{"compound": "Ni-Ag compound Ni2Ag3", "space_group": "C2/m, #12", "method": "revPBE", "remark": "doubtful", "N(E) within ~0.2 eV of E_F [states/eV per atom]": 0.758, "spin polarization around the Fermi energy [%]": -36.17}
{"compound": "AgCu2Sn", "space_group": "Pmn21", "system": "In substituting for Sn, 1 in 8", "method": "GGA-PBEsol", "cell parameter a [angstrom]": 4.424, "cell length b [angstrom]": 4.992, "c-axis lattice parameter [angstrom]": 5.537, "average nearest-neighbor distance at the 12-coordinate dopant site [angstrom]": 2.796, "volumetric strain based on volume per atom [%]": -0.249}
{"compound": "WRuN", "space_group": "P4/nmm", "system": "(100) surface, 7.1 Å film", "method": "vdW-DF-C09", "remark": "doubtful: it includes the strain energy of another functional's geometry", "surface energy γ [J/m2]": 3.42}
{"compound": "chalcopyrite CuGaSe2", "expt.": "band gap 1.7 eV (chalcopyrite, 298 K)", "method": "HSE06+D3(BJ)", "calculated band gap E_g [eV]": 1.37}
{"compound": "Li4AgCl5", "space_group": "R-3m", "system": "Hg substituting for Li (site 2 of 2), 1 in 12", "method": "GGA-PBE", "remark": "doubtful", "net spin magnetisation per cell [Bohr magnetons]": 0.123, "largest atomic spin magnetic moment [Bohr magnetons]": 0.037}
{"compound": "scheelite-type ZrGeO4", "system": "(001)-oriented surface, 5.3 Å thick", "method": "r²SCAN", "E_vac − E_CBM [eV]": 3.41}
{"compound": "hafnium tantalum telluride HfTaTe4", "space_group": "P-3m1, #164", "system": "neutral missing Ta atom, 24 atoms per supercell", "method": "r2SCAN+rVV10", "N(E) within ~0.4 eV of E_F [states/eV per atom]": 0.401}
{"compound": "ScAlN2", "space_group": "R-3m", "method": "PET-OMat-S+D3(BJ) (machine-learned potential)", "volume [A^3/atom]": 9.7}
{"compound": "Al3PAs2", "space_group": "P3m1", "system": "neutral P-on-Al antisite (next to 3 As and 1 P), under +1.2% of biaxial strain in the (0001) plane ({111} on the underlying cubic axes), 24-atom cell, from the pure elements", "method": "PET-OMat-S (machine-learned potential)", "ΔE_f [eV]": 2.50}
{"compound": "Si5C2Ge3", "space_group": "Cm", "system": "P substituting for C (site 1 of 2), 1 in 6", "method": "GGA-PBEsol", "cell parameter a [angstrom]": 6.297, "cell length b [angstrom]": 3.633, "average nearest-neighbor distance at the 4-coordinate dopant site [angstrom]": 2.408, "volumetric strain based on volume per atom [%]": 4.281}
{"compound": "ordered PbZr0.5Ti0.5O3", "space_group": "P4mm, #99", "system": "substitutional In impurity at the Pb site (site 2 of 2), 1 in every 8 substituted", "method": "LDA", "remark": "doubtful", "net spin magnetisation per cell [Bohr magnetons]": 0.929, "largest atomic spin magnetic moment [Bohr magnetons]": 0.598}
{"compound": "tantalum niobium nitride Ta2NbN3", "space_group": "Imm2, #44", "method": "r²SCAN", "N(E) within ~0.4 eV of E_F [states/eV per atom]": 0.103}
{"compound": "Cd2H3F", "space_group": "Pn-3m, #224", "method": "r²SCAN", "average high-frequency dielectric constant": 6.227, "n_∞ (orientational average)": 2.495, "birefringence Δn (n_e − n_o)": 0.000}
{"compound": "α-Sn", "space_group": "Fd-3m", "system": "(001) surface, 9.8 Å film, hydrogen-capped", "method": "LDA", "valence band maximum below the vacuum level [eV]": 4.87}
{"compound": "hafnium zirconium sulfide HfZr2S6", "space_group": "P-3m1, #164", "system": "(11-20)-oriented surface, 9.4 Å thick", "method": "HSE06", "E_vac − E_CBM [eV]": 4.58}
{"compound": "ordered In0.4Ga0.2Al0.4As", "space_group": "Cm, #8", "system": "neutral missing As atom (next to 3 Al and 1 In), 30-atom supercell, referenced to the pure elements", "method": "optB88-vdW", "remark": "doubtful: it includes the strain energy of another functional's geometry", "ΔE_f [eV]": 3.07}